Task: estimate the hybrid DFT (HSE06) result for copper at an interstitial site complexed with substitutional boron on the silicon site in quartz (SiO2) (P3_221, #154) (charge -1, spin 1/2, about C2 symmetry, nucleus: O with 2 Si at 1.61 to 1.62 Å, 4.61 Å from the atom with the most spin, mean of 2 alike) (remark: this charge is never the stable one).
Answer: ¹⁷O principal hyperfine coupling constant (smallest in magnitude) -3.27 MHz, ¹⁷O A-tensor eigenvalue of intermediate magnitude -3.36 MHz, oxygen-17 hyperfine interaction tensor eigenvalue farthest from zero -6.83 MHz and core correction A_1c to the ¹⁷O Fermi-contact hyperfine coupling 0.78 MHz